{"compound": "amorphous InGaZnO4 (cooled at 270 K/ps)", "system": "O atom (bonded to 2 Ga and 1 Zn; 3.11 Å from the defect) at an O vacancy (charge 0; the missing O was bonded to 2 Ga and 1 Zn; nearest metals Zn at 1.6 Å, Ga at 1.8 Å, Ga at 1.8 Å, Zn at 3.2 Å and In at 3.4 Å)", "method": "LAK on r2SCAN geometries", "remark": "such values missed their lab check; a learned potential made the glass", "¹⁷O quadrupolar coupling constant C_Q [MHz]": 4.47}